Simulation summary

4-coordinated vacancy neighboring a pair of dopant atoms in Ti-doped ZrO2 for Δμ(O) = −2.45 eV
functional: our DFT code (r2SCAN, Freysoldt)
thermodynamic trap depth for the first electron: 1.39 eV
relaxation energy of the first added electron: 0.970 eV

complex of 3-fold coordinated O with neighboring Nb and Si in HfO2 for Δμ(O) = −3 eV
functional: VASP (PBEsol, Makov-Payne)
thermodynamic trap depth for the first electron: 1.20 eV
vertical excitation energy of the first trapped electron to the conduction band edge: 1.90 eV
U (correlation energy): 0.632 eV
BE: -0.136 eV